Calculated properties

Calculations on $\mathrm{Pb_{Ag}}$ (site 3 of 3) in Ca$_{2}$Ag$_{4}$ZnAl$_{3}$ [P-4m2, tetragonal] (1 in every 16 substituted) with r2SCAN yield a D(E) averaged from about 0.4 eV below to about 0.4 eV above E$_{F}$ of 0.454 states/eV per atom.